DFT results

Calculations on RbSmGeS₄ (space group P2₁/m) with r2SCAN+rVV10 yield a dNN(Ge–S) of 2.18 Å, a dNN(Sm–S) of 2.82 Å and a dNN(Rb–S) of 3.26 Å.

Calculations on Ni₄ZnGa (space group C2/m) with DFT (r2SCAN) yield a dNN(Ni–Ga) of 2.47 Å and a dNN(Ni–Zn) of 2.49 Å.

Calculations on PaBr₄F (space group I4/m) with r2SCAN+rVV10 yield a dNN(Pa–F) of 2.25 Å and a dNN(Pa–Br) of 2.66 Å.

With DFT (r2SCAN), we obtain for Hf₃ZrBN₃ (space group Pm-3m) a dNN(Hf–B) of 2.30 Å, a dNN(Hf–N) of 2.30 Å and a dNN(Zr–N) of 2.30 Å.

Calculations on Zr₄Zn₂O (space group C2/m) with DFT (r2SCAN) yield a dNN(Zr–O) of 2.26 Å and a shortest Zn–Zn distance of 2.46 Å.

With DFT (r2SCAN), we obtain for Sc₂Ni₃B₆ (space group Cmmm) a shortest B–B distance of 1.67 Å, a dNN(Ni–B) of 2.06 Å and a dNN(Sc–B) of 2.63 Å.

With DFT (r2SCAN), we obtain for LiTl₂Os₃O₁₂ (space group R-3m) a dNN(Os–O) of 1.76 Å, a dNN(Li–O) of 1.99 Å and a dNN(Tl–O) of 2.93 Å.

With r2SCAN+rVV10, we obtain for telluronevskite (Bi₃TeSe₂) a dNN(Bi–Se) of 2.87 Å, a shortest Bi–Bi distance of 3.01 Å and a dNN(Bi–Te) of 3.05 Å.

With r2SCAN+U, we obtain for Li₄CoCrO₆ (space group C2) a dNN(Cr–O) of 1.83 Å, a dNN(Co–O) of 1.85 Å and a dNN(Li–O) of 2.01 Å.

With DFT (r2SCAN), we obtain for Zr₄Cu (space group I4/m) a dNN(Zr–Cu) of 2.83 Å.

With DFT (r2SCAN), we obtain for YCd2 (space group P6/mmm) a shortest Cd–Cd distance of 2.83 Å and a dNN(Y–Cd) of 3.33 Å.

Calculations on AgCuF₃ (space group Pbam) with r2SCAN+U yield a dNN(Cu–F) of 1.89 Å and a dNN(Ag–F) of 2.45 Å.

Calculations on C₁₁H₁₃F₃O₇ (space group P2₁) with r2SCAN+rVV10 yield a dNN(C–H) of 1.08 Å, a dNN(C–O) of 1.21 Å and a dNN(C–F) of 1.34 Å.

Calculations on V4O5F7 (space group P1) with r2SCAN+U yield a dNN(V–O) of 1.63 Å and a dNN(V–F) of 1.91 Å.

With r2SCAN+rVV10, we obtain for Li₂Y₂USe₆ (space group C2/m) a dNN(U–Se) of 2.81 Å, a dNN(Li–Se) of 2.82 Å and a dNN(Y–Se) of 2.84 Å.

Calculations on FePd₃Pt₁₂ (space group P4/mmm) with DFT (r2SCAN) yield a dNN(Fe–Pt) of 2.72 Å, a shortest Pt–Pt distance of 2.72 Å and a dNN(Pd–Pt) of 2.77 Å.